First-principles data

Q: What does rigid-ion Morse (force field) give for zinc-blende NiO?
A: The K<sub>0</sub> is 143 GPa.
Measurements on NiO (bunsenite, Fm-3m) find a bulk modulus of 195 GPa (adiabatic, compression data refitted with Birch-Murnaghan equation).

Task: estimate the MACE-MPA-0 (machine-learned potential) result for Fe<sub>3</sub>NiB<sub>4</sub> (space group Imm2).
Answer: K<sub>0</sub> 241 GPa

Task: estimate the PBEsol result for MgCdZn2Te4 (space group Pm).
Answer: K<sub>0</sub> 43 GPa

Q: What does PET-OMat-S (machine-learned potential) give for Co<sub>4</sub>NiSi<sub>10</sub> (space group C2/m)?
A: The K<sub>0</sub> is 164 GPa.

Q: What does PBEsol give for Ba<sub>3</sub>GeSe<sub>4</sub> (space group Pm-3m)?
A: The K<sub>0</sub> is 43 GPa.

Task: estimate the PBE result for InCu<sub>7</sub>O<sub>4</sub> (space group C2/m).
Answer: K<sub>0</sub> 80 GPa

Task: estimate the SevenNet-0 (machine-learned potential) result for PdCuSn2 (space group P-3m1).
Answer: K<sub>0</sub> 90 GPa

Q: What does PBEsol give for InAl<sub>2</sub>P<sub>2</sub>As (space group Imm2)?
A: The K<sub>0</sub> is 75 GPa.